Simulation summary

Task: estimate the AFQMC result for KLiB2O4 (I-4, no. 82).
Answer: atomisation energy per atom 5.479 eV atom⁻¹

Q: What does AFQMC give for NaBC (P6_3/mmc, no. 194)?
A: The atomisation energy per atom is 4.951 eV atom⁻¹.

Q: What does AFQMC give for SrBePH (P3m1, no. 156)?
A: The atomisation energy per atom is 3.626 eV atom⁻¹.

Q: What does AFQMC give for BaHBr2 (P2/m, no. 10)?
A: The atomisation energy per atom is 3.696 eV atom⁻¹.